Simulation summary

Q: What does r2SCAN+rVV10 give for Ti(OMe)4 adsorbed on bare α-Al2O3(0001) (coverage 0.73 per nm², intact)?
A: The minimum Ti-O distance between adsorbate Ti and surface O is 2.16 angstrom, the minimum O-Al distance between adsorbate O and surface Al is 1.80 angstrom, the largest change in titanium-oxygen bond length on adsorption is 0.247 angstrom and the largest change in carbon-oxygen bond length on adsorption is 0.033 angstrom.

Task: estimate the vdW-DF2 result for TiF$_4$ adsorbed on Ir(111)-(2×2)-O with 0.25 ML O in fcc hollows (0.98 intact molecules per nm²) (remark: partly dissociated, with a bond stretched by over 18%; a bond of the surface opens).
Answer: minimum Ti-O distance between adsorbate Ti and surface O 1.79 angstrom